HSE gives Bi3Al5O12 (space group Ia-3d) a calculated E_g of 4.36 eV. HSE gives cotunnite-type SnCl₂ (space group Pnma) a calculated E_g of 3.91 eV. Experiment gives it a band gap of 3.9 eV. r2SCAN+rVV10 gives W2TeSe3 (space group Cmce) a calculated E_g of 1.09 eV. HSE predicts that cubic Hf₃N₄ (space group I-43d) has a calculated E_g of 2.90 eV. When Hf3N4 (cubic Th3P4 type, I-43d) is measured, the band gap is 1.8 eV (nearly direct; spectroscopy combined with theory, soft X-ray spectroscopy). HSE gives cubic Ca₄Bi₂Se (space group Fd-3m) a calculated E_g of 0.72 eV. HSE predicts that triclinic Bi₇As₉O₂₄ (space group P1) has a calculated E_g of 3.91 eV. GGA-PBEsol predicts that NiAs-type NiSb has a calculated E_g of 0.00 eV. PBE0 predicts that GdAl23Si6O48 (space group Pm) has a calculated E_g of 7.17 eV. r2SCAN+rVV10 gives trigonal Ba₅Ag₆C₃₂ (space group P-3m1) a calculated E_g of 0.00 eV. HSE predicts that monoclinic LiAs₃O₈ (space group C2/m) has a calculated E_g of 2.76 eV. HSE predicts that orthorhombic Cu₂HgSiS₄ (space group Pmn2₁) has a calculated E_g of 1.69 eV. r2SCAN+U gives orthorhombic Cu₄NiMn₇O₁₆ (space group C222₁) a calculated E_g of 0.00 eV. HSE predicts that cubic Ba₄Al₆O₁₂Te (space group I-43m) has a calculated E_g of 3.71 eV. HSE gives orthorhombic BaSrMg₂Ta₂N₆ (space group Amm2) a calculated E_g of 2.67 eV. HSE predicts that orthorhombic Ti₂₀S₂₁ (space group Pmm2) has a calculated E_g of 0.00 eV. HSE predicts that Sc4GeAs2Te4 (space group P2/m) has a calculated E_g of 0.00 eV.